With PBEsol on HSE06 geometries, we obtain for F on O's site next to N on O's site in rutile GeO2 (P42/mnm) (charge +1, spin 1/2, about C2v symmetry, nucleus: Ge with 4 O at 1.81 to 1.89 Å, 1 N at 1.89 Å and 1 F at 2.07 Å, 1.89 Å from the atom with the most spin, mean of 2 alike) a ⁷³Ge quadrupolar coupling constant of 42.9 MHz and a Voronoi atomic spin population ρ of -0.006 electrons.

Calculations on an O atom (bonded to 1 In and 2 Ga; 3.89 Å from the defect) at an O vacancy holding one H (charge -1; as H on metal; the missing O was bonded to 3 In and 1 Zn; nearest metals In at 2.0 Å, In at 2.1 Å, Zn at 2.4 Å, Zn at 3.2 Å and Zn at 3.2 Å) in amorphous multicomponent oxide with In, Ga and Zn cations in a mole ratio of 2:1:3 with HSE06 on r2SCAN geometries (remark: such values missed their lab check; a learned potential made the glass; it may ionize in a larger cell; metals trap two of the electrons, and in HSE06 such forms are almost never as stable as charge +1; includes a lasting rearrangement of the glass) yield a ¹⁷O C_Q of 5.47 MHz.

With r2SCAN meta-GGA, we obtain for an O atom (bonded to 1 In and 2 Ga; 3.05 Å from the defect) at interstitial H (charge -1; as a hydroxyl; nearest metals Ga at 2.4 Å, Ga at 2.7 Å, Ga at 2.7 Å, In at 2.7 Å and In at 2.8 Å) in amorphous multicomponent oxide with In, Ga and Zn cations in a mole ratio of 1:3:2 (remark: such values missed their lab check; a learned potential made the glass; metals trap two of the electrons, and in HSE06 such forms are almost never as stable as charge +1) a ¹⁷O C_Q of 4.60 MHz and a η_Q of 0.20.

With r2SCAN on HSE06 geometries, we obtain for the hydrogen-silicon pair (H_i–Si_La) in hexagonal lanthanum oxide (P-3m1, no. 164) (charge +1, spin 1/2, about C1 symmetry, nucleus: Si with 4 O at 1.64 to 1.67 Å, part of the defect, 4.07 Å from the atom with the most spin) (remark: this charge is never the stable one; probably depends on the cell's size) a Voronoi atomic spin population ρ of 0.003 electrons.